{"formula": "4H-SiC", "case": "nitrogen interstitial defect neighboring a fluorine dopant on a carbon site, 4H polytype, charge +1, spin 1/2, on the hexagonal site of C, about Cs symmetry, nucleus: Si with 1 N at 1.78 Å and 3 C at 1.86 to 1.87 Å, 1.78 Å from the atom with the most spin", "xc": "r²SCAN on HSE06 geometries", "remark": "a lower, rearranged state exists; the isotropic part lacks core polarization", "²⁹Si a_iso [MHz]": 20.0, "²⁹Si dipolar hyperfine coupling T (A∥ = a_iso + 2T) [MHz]": 0.51}